formula	symmetry	system	method	volume of the solid at the calculated melting point from ab initio molecular dynamics [A^3/atom]
Y2Ru	Pnma, no. 62	temperature: melting, phases: both	ab initio molecular dynamics (r²SCAN, at a learned potential's melting point)	25.04
Ca4AuGa3	Pmm2	-	ab initio molecular dynamics (r²SCAN, at a learned potential's melting point)	27.03
Ca3Pd3Ga8	Immm	-	ab initio molecular dynamics (r²SCAN, at a learned potential's melting point)	19.62